At the r2SCAN meta-GGA level, an O atom (bonded to 4 In; 3.40 Å from the defect) at interstitial H (charge +1; as a hydroxyl; nearest metals In at 2.6 Å, In at 2.6 Å, In at 2.8 Å, In at 2.8 Å and In at 3.5 Å) in a-In₂O₃ (remark: not checked against measurements; a learned potential made the glass; without the cell's charged background, about 0.2 eV higher per unit of positive charge; with the core hole its sign may differ) shows an initial-state O 1s binding-energy shift (relative to its element's mean in the defect-free film) of 0.18 eV and an initial-state O 1s binding-energy shift (relative to the same atom without the defect) of -0.02 eV. At the r2SCAN meta-GGA level, an O atom (bonded to 2 Ga and 1 Zn; 3.51 Å from the defect) at interstitial H (charge -1; as a hydroxyl; nearest metals Ga at 2.4 Å, Zn at 2.5 Å, Ga at 2.5 Å, Zn at 2.7 Å and Zn at 2.8 Å) in a-InGaZnO₄ obtained at a quenching rate of 3 K ps⁻¹ (remark: not checked against measurements; a learned potential made the glass; it may ionize in a larger cell; metals trap two of the electrons, and in HSE06 such forms are almost never as stable as charge +1; includes a lasting rearrangement of the glass; without the cell's charged background, about 0.2 eV higher per unit of positive charge; with the core hole its sign may differ) shows an initial-state O 1s binding-energy shift (relative to its element's mean in the defect-free film) of -0.50 eV and an initial-state O 1s binding-energy shift (relative to the same atom without the defect) of -0.11 eV. According to r2SCAN meta-GGA, an O atom (bonded to 1 In, 2 Ga and 1 Zn; to 1 In, 1 Ga and 1 Zn without the defect; 1.74 Å from the defect) at an O vacancy holding one H (charge +1; as H on metal; the missing O was bonded to 1 In, 1 Ga and 2 Zn; nearest metals In at 1.9 Å, Zn at 2.0 Å, Zn at 2.1 Å, Ga at 2.2 Å and Ga at 3.6 Å) in amorphous In-Ga-Zn oxide (In:Ga:Zn = 2:1:1) (remark: not checked against measurements; a learned potential made the glass; without the cell's charged background, about 0.2 eV higher per unit of positive charge; with the core hole its sign may differ) has an initial-state O 1s binding-energy shift (relative to its element's mean in the defect-free film) of 0.18 eV and an initial-state O 1s binding-energy shift (relative to the same atom without the defect) of 0.30 eV. At the r2SCAN meta-GGA level, an O atom (bonded to 1 Ga and 2 Zn; 2.93 Å from the defect) at interstitial H (charge -1; as a hydroxyl; nearest metals Zn at 2.5 Å, Zn at 2.5 Å, Zn at 2.6 Å, Zn at 2.6 Å and Zn at 3.1 Å) in amorphous Ga-Zn-O with Ga:Zn = 1:5 (remark: not checked against measurements; a learned potential made the glass; metals trap two of the electrons, and in HSE06 such forms are almost never as stable as charge +1; includes a lasting rearrangement of the glass; without the cell's charged background, about 0.2 eV higher per unit of positive charge; with the core hole its sign may differ) shows an initial-state O 1s binding-energy shift (relative to its element's mean in the defect-free film) of -0.19 eV and an initial-state O 1s binding-energy shift (relative to the same atom without the defect) of -0.03 eV. At the r2SCAN meta-GGA level, an O atom (bonded to 3 Ga; 3.78 Å from the defect) at an O vacancy (charge +2; the missing O was bonded to 3 Ga; nearest metals Ga at 2.6 Å, Ga at 2.8 Å, Ga at 2.8 Å, Ga at 3.0 Å and Ga at 3.2 Å) in amorphous Ga2O3 (remark: not checked against measurements; a learned potential made the glass; without the cell's charged background, about 0.2 eV higher per unit of positive charge; with the core hole its sign may differ) shows an initial-state O 1s binding-energy shift (relative to its element's mean in the defect-free film) of -0.31 eV and an initial-state O 1s binding-energy shift (relative to the same atom without the defect) of 0.02 eV. According to r2SCAN meta-GGA, an O atom (bonded to 2 In and 2 Zn; 3.56 Å from the defect) at an O vacancy holding one H (charge +1; as H on metal; the missing O was bonded to 1 In and 3 Zn; nearest metals Zn at 1.7 Å, In at 2.2 Å, Zn at 2.4 Å, Zn at 2.5 Å and In at 3.3 Å) in amorphous In-Zn-O with In:Zn = 1:1 (remark: not checked against measurements; a learned potential made the glass; without the cell's charged background, about 0.2 eV higher per unit of positive charge; with the core hole its sign may differ) has an initial-state O 1s binding-energy shift (relative to its element's mean in the defect-free film) of 0.04 eV and an initial-state O 1s binding-energy shift (relative to the same atom without the defect) of 0.02 eV. According to r2SCAN meta-GGA, an O atom (bonded to 4 Zn; 3.38 Å from the defect) at an O vacancy (charge 0; the missing O was bonded to 1 Ga and 2 Zn; nearest metals Ga at 1.5 Å, Zn at 1.7 Å, Zn at 1.7 Å, Zn at 3.4 Å and Zn at 3.4 Å) in amorphous In-Ga-Zn-O (In:Ga:Zn = 1:1:4) (remark: not checked against measurements; a learned potential made the glass; with the core hole its sign may differ) has an initial-state O 1s binding-energy shift (relative to its element's mean in the defect-free film) of -0.06 eV and an initial-state O 1s binding-energy shift (relative to the same atom without the defect) of -0.07 eV. At the r2SCAN meta-GGA level, an O atom (of a hydroxyl; neighbours In at 2.13 Å (which has 6 O), In at 2.17 Å (6 O); H at 0.980 Å; 0.98 Å from the defect) at interstitial H (charge +1; as a hydroxyl; nearest metals Ga at 2.4 Å, In at 2.5 Å, Ga at 2.6 Å, In at 2.7 Å and Ga at 2.8 Å) in amorphous In-Ga-O with In:Ga = 1:2 (remark: not checked against measurements; a learned potential made the glass; without the cell's charged background, about 0.2 eV higher per unit of positive charge; with the core hole its sign may differ) shows an initial-state O 1s binding-energy shift (relative to its element's mean in the defect-free film) of 0.10 eV and an initial-state O 1s binding-energy shift (relative to the same atom without the defect) of 0.48 eV. At the r2SCAN meta-GGA level, an O atom (of a hydroxyl; neighbours Zn at 1.94 Å (which has 4 O), Ga at 1.96 Å (5 O), Zn at 2.23 Å (5 O); H at 0.978 Å; 0.98 Å from the defect) at interstitial H (charge +1; as a hydroxyl; nearest metals Ga at 2.3 Å, Zn at 2.4 Å, Ga at 2.5 Å, Zn at 2.7 Å and Ga at 2.9 Å) in amorphous In-Ga-Zn-O (In:Ga:Zn = 1:2:1) (remark: not checked against measurements; a learned potential made the glass; without the cell's charged background, about 0.2 eV higher per unit of positive charge; with the core hole its sign may differ) shows an initial-state O 1s binding-energy shift (relative to its element's mean in the defect-free film) of 1.25 eV and an initial-state O 1s binding-energy shift (relative to the same atom without the defect) of 1.80 eV. At the r2SCAN meta-GGA level, an O atom (bonded to 3 In and 1 Ga; 2.77 Å from the defect) at an O vacancy holding one H (charge -1; as H on metal; the missing O was bonded to 2 In and 1 Zn; nearest metals In at 1.6 Å, In at 2.1 Å, In at 2.2 Å, Zn at 2.6 Å and Zn at 3.1 Å) in amorphous In-Ga-Zn-O (In:Ga:Zn = 3:1:1) (remark: not checked against measurements; a learned potential made the glass; it may ionize in a larger cell; metals trap two of the electrons, and in HSE06 such forms are almost never as stable as charge +1; without the cell's charged background, about 0.2 eV higher per unit of positive charge; with the core hole its sign may differ) shows an initial-state O 1s binding-energy shift (relative to its element's mean in the defect-free film) of -0.16 eV and an initial-state O 1s binding-energy shift (relative to the same atom without the defect) of -0.01 eV. According to r2SCAN meta-GGA, an O atom (bonded to 2 In and 1 Ga; to 3 In and 1 Ga without the defect; 2.73 Å from the defect) at interstitial H (charge -1; as H on metal; nearest metals In at 1.9 Å, In at 2.0 Å, Ga at 2.6 Å, In at 2.9 Å and Ga at 3.4 Å) in amorphous In-Ga-O with In:Ga = 1:1 (remark: not checked against measurements; a learned potential made the glass; usually not the lowest form at this charge; includes a lasting rearrangement of the glass; without the cell's charged background, about 0.2 eV higher per unit of positive charge; with the core hole its sign may differ) has an initial-state O 1s binding-energy shift (relative to its element's mean in the defect-free film) of 0.20 eV and an initial-state O 1s binding-energy shift (relative to the same atom without the defect) of -0.24 eV. At the r2SCAN meta-GGA level, an O atom (bonded to 2 In and 1 Ga; 3.93 Å from the defect) at interstitial H (charge +1; as a hydroxyl; nearest metals Ga at 2.3 Å, Ga at 2.4 Å, Ga at 2.6 Å, Zn at 2.7 Å and In at 2.7 Å) in amorphous In-Ga-Zn-O (In:Ga:Zn = 2:2:1) (remark: not checked against measurements; a learned potential made the glass; without the cell's charged background, about 0.2 eV higher per unit of positive charge; with the core hole its sign may differ) shows an initial-state O 1s binding-energy shift (relative to its element's mean in the defect-free film) of -0.18 eV and an initial-state O 1s binding-energy shift (relative to the same atom without the defect) of 0.06 eV. According to r2SCAN meta-GGA, an O atom (bonded to 1 In and 3 Zn; 2.89 Å from the defect) at interstitial H (charge -1; as a hydroxyl; nearest metals Zn at 2.3 Å, Zn at 2.3 Å, Zn at 2.6 Å, Zn at 2.7 Å and Zn at 2.9 Å) in amorphous In-Zn-O with In:Zn = 1:5 (remark: not checked against measurements; a learned potential made the glass; it may ionize in a larger cell; metals trap two of the electrons, and in HSE06 such forms are almost never as stable as charge +1; without the cell's charged background, about 0.2 eV higher per unit of positive charge; with the core hole its sign may differ) has an initial-state O 1s binding-energy shift (relative to its element's mean in the defect-free film) of -0.07 eV and an initial-state O 1s binding-energy shift (relative to the same atom without the defect) of -0.05 eV. At the r2SCAN meta-GGA level, an O atom (bonded to 1 In, 1 Ga and 1 Zn; 2.92 Å from the defect) at an O vacancy holding two H (charge +2; as one H on metal and a hydroxyl; the missing O was bonded to 2 In, 1 Ga and 1 Zn; nearest metals Ga at 1.7 Å, In at 2.2 Å, Zn at 2.6 Å, In at 2.7 Å and Ga at 3.7 Å) in amorphous In-Ga-Zn-O (In:Ga:Zn = 1:3:2) (remark: not checked against measurements; a learned potential made the glass; without the cell's charged background, about 0.2 eV higher per unit of positive charge; with the core hole its sign may differ) shows an initial-state O 1s binding-energy shift (relative to its element's mean in the defect-free film) of -0.10 eV and an initial-state O 1s binding-energy shift (relative to the same atom without the defect) of 0.00 eV. At the r2SCAN meta-GGA level, an O atom (bonded to 1 In, 1 Ga and 1 Zn; 2.83 Å from the defect) at an O vacancy (charge 0; the missing O was bonded to 1 Ga and 2 Zn; nearest metals Zn at 1.6 Å, Ga at 1.6 Å, Zn at 2.2 Å, Zn at 2.6 Å and Ga at 3.3 Å) in amorphous In-Ga-Zn-O (In:Ga:Zn = 1:3:6) (remark: not checked against measurements; a learned potential made the glass; with the core hole its sign may differ) shows an initial-state O 1s binding-energy shift (relative to its element's mean in the defect-free film) of -0.33 eV and an initial-state O 1s binding-energy shift (relative to the same atom without the defect) of 0.10 eV. At the r2SCAN meta-GGA level, an O atom (bonded to 1 Ga and 3 Zn; 3.55 Å from the defect) at interstitial H (charge +1; as a hydroxyl; nearest metals Ga at 2.4 Å, Zn at 2.5 Å, Zn at 2.6 Å, Ga at 2.8 Å and Zn at 3.1 Å) in amorphous Ga-Zn-O with Ga:Zn = 1:2 (remark: not checked against measurements; a learned potential made the glass; without the cell's charged background, about 0.2 eV higher per unit of positive charge; with the core hole its sign may differ) shows an initial-state O 1s binding-energy shift (relative to its element's mean in the defect-free film) of 0.43 eV and an initial-state O 1s binding-energy shift (relative to the same atom without the defect) of 0.19 eV.